Simulation summary

Within optB88-vdW//rev-vdW-DF2, CH3CH(CH3)O on Ni(111) (remark: the same calculation in rev-vdW-DF2 missed its lab check) is found to have a formation energy (against CH4(g), H2O(g) and H2(g)) of 1.15 eV. Mo(cyclo[CCHCHCHCHCH]) on the Mo(110) surface was studied in optB88-vdW//rev-vdW-DF2 (remark: the same calculation in rev-vdW-DF2 missed its lab check), where its formation energy (against Mo(s), CH4(g) and H2(g)) equals 5.33 eV.